Simulation summary

Formula, Space group, Case, Method, Result
Al₅PBi₂Sb₂, No. 160, -0.8% biaxial strain in the (0001) plane, LDA, total energy per atom referenced to zero strain 1.341 meV atom⁻¹; mean in-plane normal stress in the tension-positive convention -0.946 GPa
CeNiAs, P63/mmc, -, HSE06, density of electronic states g(E) within roughly 0.2 eV on either side of the Fermi level 0.137 states/eV per atom; spin polarisation near the Fermi level 41.87 %; largest on-site spin moment 1.004 Bohr magnetons
AlCuPtNi, No. 47, -, SCAN, density of electronic states g(E) within roughly 0.2 eV on either side of the Fermi level 0.276 states/eV per atom
TeSe₃O₈, No. 5, -, r2SCAN+D3(BJ)-ATM, direction-averaged optical dielectric constant 4.629; n_∞ (orientational average) 2.151